Calculated properties

GFN1-xTB (tight binding) gives In5AlP4As2 (P3m1) (+2% biaxial strain in the (11-20) plane) a volume of 26.5 Å³ per atom.
DFT-HSE06 predicts that rhombohedral Ba3Sn2GeF18 (R32, no. 155) has a calculated smallest direct gap of 7.949 eV and a median energy of the optical transitions of 16.45 eV.